Computed values

r2SCAN predicts that Cs1 P2 Rh2 [I4/mmm] (element: Rh) has an average screening-induced shift of the rhodium 3d5/2 level of 0.24 eV.
r2SCAN gives P1 Rh1 Th1 [P6_3/mmc] (element: Rh) an average screening-induced shift of the rhodium 3d5/2 level of 0.47 eV.
r2SCAN predicts that Be4 P2 Rh2 Sr1 [P4/mmm] (element: Rh) has an average screening-induced shift of the rhodium 3d5/2 level of 0.48 eV.
r2SCAN gives LiTbRh2P2 [P-3m1] an average screening-induced shift of the rhodium 3d5/2 level of 0.28 eV.